We ran optB88-vdW//rev-vdW-DF2 on the reaction Ru(CH2CHCHCH2)(PhEt)* → Ru(CH2CHCCH2)(PhEt)* + H* on Ru(10-15) precovered with 1.2 PhEt per nm² (1.69 nm² cell, PhEt: ethylbenzene) (remark: the same calculation in rev-vdW-DF2 missed its lab check on clean surfaces' barriers; it binds differently on the clean surface) and found that its energy of the transition state less that on the clean surface, both relative to the gas is -0.42 eV. When the surface reaction CH3CH(CH3)OH* → CH3CH(CH3)O* + H* on the (111) face of iridium at an initial methylcyclopentadienyl (MeCp) coverage of 1.9 nm⁻² (surface cell area 1.61 nm²) is calculated with rev-vdW-DF2 (remark: this method missed its lab check on clean surfaces' barriers; it binds differently on the clean surface; the clean surface's cell may differ in width), the energy of the transition state less that on the clean surface, both relative to the gas is 0.10 eV. We ran RPBE//rev-vdW-DF2 on the reaction Ni(CH2CHCH2)2* → Ni(CH2CHCH2)* + CH2CHCH2* on Ni-terminated δ-Ni2Si(100) (axes b < a < c) precovered with 6.7 CH3 per nm² (surface cell area 1.05 nm²) (remark: the layer rearranges into a higher form than its reference, and a lower one may exist; DFT didn't follow the whole path; it binds differently on the clean surface) and found that its energy of the transition state less that on the clean surface, both relative to the gas is 4.10 eV. When the dissociation of adsorbed MoOF4 into adsorbed MoF4 and O on Zn-precovered Mo(110) (14.3 Zn atoms per nm²) (surface cell area 1.12 nm²) is calculated with RPBE//rev-vdW-DF2 (remark: DFT didn't follow the whole path; it binds differently on the clean surface), the energy of the transition state less that on the clean surface, both relative to the gas is 3.48 eV.